{"formula": "tetragonal GeO2", "case": "Mn_Ge center, charge 0, spin 3/2, about D2h symmetry", "xc": "r²SCAN on HSE06 geometries", "total net spin on germanium atoms [electrons]": 0.03, "total net spin on manganese atoms [electrons]": 2.80, "total net spin on oxygen atoms [electrons]": 0.17}